Computed values

B20 RuGe in P213 (+1% uniaxial strain along [111]) was studied in PBEsol, where its lowest zone-center optical phonon frequency (negative if imaginary) equals 117.3 1/cm.
Within SCAN+rVV10, BaGa2Si2 in P-3m1 is found to have a density of states within about 0.2 eV of the Fermi energy of 0.189 states/eV per atom.
Within HSE06, GaMgNi in #38 is found to have a cell volume per atom of 16.3 A^3/atom.
Within PBEsol, Cu2GeTe3 in #157 (remark: without LO-TO splitting) is found to have a highest-frequency Γ mode without LO–TO splitting of 210 1/cm.
Cu3Si in #123 (in the unit cell of Ru3Si) was studied in LDA, where its density of states within about 0.2 eV of the Fermi energy equals 0.290 states/eV per atom and its Fermi velocity averaged over the Fermi surface equals 8.378 10⁵ m/s.
Within HSE06, Cu4OS3 in #121 is found to have a cell volume per atom of 16.0 A^3/atom.
InLaS2 in #166 was studied in PBEsol (remark: without LO-TO splitting), where its highest-frequency Γ mode without LO–TO splitting equals 266 1/cm.
AsBa4BiO8 in #65 (in the unit cell of Ba4BiSbO8) was studied in r2SCAN, where its lowest zone-center optical phonon frequency (negative if imaginary) equals -66.16 1/cm, its average electronic part of the relative permittivity equals 4.629 and its directionally averaged long-wavelength refractive index equals 2.152.
Sb2Sn2TiZr in #99 was studied in HSE06, where its theoretical VBM–CBM gap equals 0.00 eV.
Within r2SCAN, GeO8Pb2Si in #12 is found to have an average Pb-site bond length (6 nearest neighbors) of 2.140 Å.
Au3Sb2Sn in #69 was studied in LDA, where its cell volume per atom equals 22.1 A^3/atom.
TaWRu3 in Cmcm was studied in r2SCAN+SOC, where its density of states within about 0.2 eV of the Fermi energy equals 0.646 states/eV per atom.
Within HSE06, Cu2Eu2GeSi in #187 (remark: doubtful: it relaxed to a cell whose proportions differ from the given one's by over 8%) is found to have a theoretical VBM–CBM gap of 0.00 eV.
Co2NiPt in #139 (biaxially strained by -2% in the (100) plane) was studied in HISS (remark: doubtful: the run may have ended in a false, metastable or unconverged electronic or spin state), where its net spin moment equals 1.35 Bohr magnetons per atom.
Within r2SCAN, InNiPd in #129 is found to have an enthalpy of formation of -0.22 eV atom⁻¹.
Within PET-OMAD-S (machine-learned potential), GeMgN2 in #166 (-0.5% [11-20] uniaxial strain) is found to have a cell volume per atom of 9.4 A^3/atom.
Within BEEF-vdW, RuO4 in C2/c (remark: without LO-TO splitting) is found to have a highest-frequency Γ mode without LO–TO splitting of 942 1/cm.
Within LDA, Mg3HfTi2Ir3Al3 in Imm2 (remark: doubtful) is found to have a harmonic mean of the directional hole effective masses of 0.750 m₀.
Within OFR2, Mo (biaxially strained by +0.8% in the (111) plane) is found to have an in-plane ρ_0 × λ (⊥ c) of 6.050 10⁻¹⁶ Ω m², a ρ_0λ along c of 6.123 10⁻¹⁶ Ω m², a ΔE vs. the undeformed cell of 2.616 meV/atom and a mean in-plane stress σ_∥ (positive = tensile) of 3.527 GPa.
Within PBEsol, Al2SiTe in #122 is found to have a cell volume per atom of 26.2 A^3/atom.
AgAuGa4In2La2 in #5 (ε_biax = +1.6% in the (001) plane, all other strains zero) was studied in PBEsol, where its density of states within about 0.2 eV of the Fermi energy equals 0.306 states/eV per atom, its ΔE vs. the undeformed cell equals 6.557 meV/atom and its mean in-plane stress σ_∥ (positive = tensile) equals 2.844 GPa.
Within optB86b-vdW, BiGe2SbSe5 in #8 (remark: doubtful: it includes the strain energy of another functional's geometry) is found to have an enthalpy of formation of -0.24 eV atom⁻¹.
Within r2SCAN, MgTi in #129 (remark: doubtful) is found to have a density of states within about 0.2 eV of the Fermi energy of 0.524 states/eV per atom and a Fermi velocity averaged over the Fermi surface of 2.980 10⁵ m/s.
Within PBEsol, Ga2Na2O2SSe in #6 (biaxially strained by -1% in the (001) plane) is found to have a static ε_r of 7.3.